Computed values

cubic magnesium bismuth nitride (Mg6Bi2N) (space group Fm-3m, cubic) by TPSS → density of states within about 0.4 eV of the Fermi level 0.348 states/eV per atom
tetragonal intermetallic Cu8Sn (space group I4/mmm, tetragonal), (001) face, film thickness 5.6 Å by DFT (PBEsol) → surface energy 1.5 J/m²